[PBEsol] alpha-elemental tin, -0.5% isotropic strain within the (110) plane: density of states within about 0.2 eV of the Fermi level = 0.068 states/eV per atom, energy relative to the unstrained cell = 0.386 meV/atom, mean in-plane stress, positive in tension = -0.380 GPa
[WC] WS (I41md), on the lattice of NbS: density of states within about 0.2 eV of the Fermi level = 0.803 states/eV per atom, mean Fermi velocity = 3.952 10⁵ m/s
[HSEsol+SOC] LaNi2P2 (I4/mmm), +2% biaxial strain parallel to (001), zero out-of-plane strain: density of states within about 0.2 eV of the Fermi level = 0.304 states/eV per atom
[r2SCAN] Sc2Te (I4/mmm): density of states within about 0.2 eV of the Fermi level = 0.910 states/eV per atom
[LDA] ordered Al0.5In0.5Pt (Cmcm), lattice fixed to that of MgPt2In: density of states within about 0.2 eV of the Fermi level = 0.367 states/eV per atom
[mBEEF] LaScGa2 (P4/mmm), uniaxial strain ε = -1% along [001]: density of states within about 0.2 eV of the Fermi level = 0.587 states/eV per atom, mean Fermi velocity = 3.994 10⁵ m/s, energy relative to the unstrained cell = 0.629 meV/atom, uniaxial stress, positive in tension = -1.348 GPa
[rev-vdW-DF2] Sn3S5Te (P3m1), lattice fixed to that of Zr3S5Te: density of states within about 0.2 eV of the Fermi level = 0.183 states/eV per atom
[HSE06] L12 AuAg3 (Pm-3m) (remark: doubtful): density of states within about 0.2 eV of the Fermi level = 0.270 states/eV per atom, mean Fermi velocity = 12.21 10⁵ m/s
[mBEEF] LaZnGe (P6/mmm): density of states within about 0.2 eV of the Fermi level = 0.707 states/eV per atom
[SCAN+rVV10] La2InSn (P4/mmm), on the lattice of La2InGa: density of states within about 0.2 eV of the Fermi level = 0.914 states/eV per atom, mean Fermi velocity = 3.573 10⁵ m/s
[r2SCAN-L] LaTiPt2Al (I-4m2), lattice fixed to that of SrTiPt2Al: density of states within about 0.2 eV of the Fermi level = 1.086 states/eV per atom
[PBEsol+SOC] Au3Cu2 (Immm): density of states within about 0.2 eV of the Fermi level = 0.282 states/eV per atom